DFT results

At the diffusion Monte Carlo on cohesion (with LDA's fixed nodes, against r2SCAN) level, Ba(ClO3)2·H2O (#15) shows a correction by diffusion Monte Carlo to the cohesive energy of -0.14 eV per atom.
At the diffusion Monte Carlo on cohesion (with LDA's fixed nodes, against r2SCAN+rVV10) level, BaAs2P (C2) shows a correction by diffusion Monte Carlo to the cohesive energy of -0.28 eV per atom.
According to diffusion Monte Carlo on cohesion (with LDA's fixed nodes, against r2SCAN), cubic caesium perchlorate (#216) has a correction by diffusion Monte Carlo to the cohesive energy of -0.14 eV per atom.
According to diffusion Monte Carlo on cohesion (with LDA's fixed nodes, against r2SCAN), CaAl2O4 (calcium monoaluminate) (#4) has a correction by diffusion Monte Carlo to the cohesive energy of -0.05 eV per atom.
According to diffusion Monte Carlo on cohesion (with LDA's fixed nodes, against r2SCAN), Mg2SiSe4 (#62) has a correction by diffusion Monte Carlo to the cohesive energy of 0.02 eV per atom.
According to diffusion Monte Carlo on cohesion (with LDA's fixed nodes, against r2SCAN), Be3N2 (triberyllium dinitride) (#194) has a correction by diffusion Monte Carlo to the cohesive energy of -0.22 eV per atom.
At the diffusion Monte Carlo on cohesion (with LDA's fixed nodes, against r2SCAN) level, NaMgAs (P4/nmm) shows a correction by diffusion Monte Carlo to the cohesive energy of -0.07 eV per atom.
At the diffusion Monte Carlo on cohesion (with LDA's fixed nodes, against r2SCAN) level, Mg2AsN3 (#36) shows a correction by diffusion Monte Carlo to the cohesive energy of 0.03 eV per atom.